First-principles data

LDA gives LaRh₂B₂N in I4/mmm, tetragonal a density of states within about 0.2 eV of the Fermi energy of 0.173 states/eV per atom. PBEsol predicts that Nb₂MoRh in Fm-3m, cubic has a density of states within about 0.2 eV of the Fermi energy of 1.057 states/eV per atom, a mean Fermi velocity ⟨vF⟩ of 3.497 10⁵ m/s, a Voigt–Reuss–Hill shear modulus of 83.91 GPa, a polycrystalline Young's modulus (Hill) of 225.1 GPa, an elastic tensor component C11 of 346.5 GPa and an elastic tensor component C12 of 181.4 GPa. TM gives Zr2SSeTe2 in P3m1 (+1.6% uniaxial strain along [11-20]) a density of states within about 0.2 eV of the Fermi energy of 0.480 states/eV per atom. LDA predicts that SrPbCu₂As₂ in P-3m1, trigonal has a density of states within about 0.2 eV of the Fermi energy of 0.230 states/eV per atom. PBEsol gives GaAlNAs in Pmn2₁, orthorhombic a density of states within about 0.2 eV of the Fermi energy of 0.104 states/eV per atom. HSE06 gives TaW₄ in I4/mmm, tetragonal a density of states within about 0.2 eV of the Fermi energy of 0.277 states/eV per atom. WC gives CaCdGe in P4/nmm, tetragonal a density of states within about 0.2 eV of the Fermi energy of 0.224 states/eV per atom. BLYP gives NbAu₅ in Cmmm, orthorhombic a density of states within about 0.2 eV of the Fermi energy of 0.886 states/eV per atom. PBEsol predicts that ZnLi3 in I4/mmm (on the lattice of ZnAl3) has a density of states within about 0.2 eV of the Fermi energy of 0.385 states/eV per atom, a mean Fermi velocity ⟨vF⟩ of 8.387 10⁵ m/s, a Drude plasma energy ħω_p averaged over directions of 6.824 eV, a Drude ħω_p (ab-plane component) of 6.815 eV, a ħω_p,c of 6.842 eV and a ρ × λ (directional average) of 9.185 10⁻¹⁶ Ω m². SCAN+rVV10 gives V₆PtNi in Pm-3, cubic a density of states within about 0.2 eV of the Fermi energy of 1.240 states/eV per atom. HSE06 gives Sn5Ge2Si3 in Imm2 (-2.4% biaxial strain in the (100) plane) a density of states within about 0.2 eV of the Fermi energy of 0.051 states/eV per atom, a strain energy per atom of 13.16 meV per atom and an avg. in-plane stress (+ = tension) of -3.112 GPa. PBEsol gives Ru₂Co₂Ni in P2/m, monoclinic ((001) in-plane biaxial strain of -2%) a density of states within about 0.2 eV of the Fermi energy of 1.229 states/eV per atom, a spin polarization near EF of -25.15 %, a largest atomic spin magnetic moment of 1.732 μ_B, a strain energy per atom of 18.05 meV per atom and an avg. in-plane stress (+ = tension) of -12.94 GPa.